Simulation summary

Task: estimate the r2SCAN result for Mg diffusion via vacancies in palladium silicide [P-62m] (on Pd's site, paired with a vacancy of Pd) (remark: not checked against measurements).
Answer: vacancy–solute binding energy, positive for attraction 0.03 eV